{"compound": "chalcopyrite InAgSe2", "system": "-2% (001) biaxial strain", "method": "PET-OMat-S (machine-learned potential)", "minimum optical phonon frequency ω_min at the Γ point (imaginary modes negative) [cm⁻¹]": 25.55}
{"compound": "Sn2Au3Ag3", "space_group": "P-6m2", "method": "GGA-PBEsol", "density of electronic states g(E) within roughly 0.2 eV on either side of the Fermi level [states/eV per atom]": 0.272}
{"compound": "ZrHfSe4", "system": "two-dimensional crystal", "method": "GGA-PBE", "minimum optical phonon frequency ω_min at the Γ point (imaginary modes negative) [cm⁻¹]": 51.06}
{"compound": "InAgNa2P2", "space_group": "P-4m2", "method": "GGA-PBE", "bulk modulus [GPa]": 42}